| Compound | Space group | System | Theory | Density [g/cc] | Strain along the (001) plane normal [%] |
|---|---|---|---|---|---|
| EuBi3 | P4/mmm, no. 123 | (001)-plane biaxial strain: -0.75% | GGA-PBEsol | 10.89 | 1.125 |